Calculated properties

When VCo3Pd2 (space group P-62m, No. 189) is calculated with r2SCAN meta-GGA, the volumetric mass density is 9.55 g/cm3, the formation energy ΔEcp relative to the most competing phases is 153 meV/atom, the cohesive energy is 4.51 eV per atom and the density of states at the Fermi energy is 0.44 per eV per atom.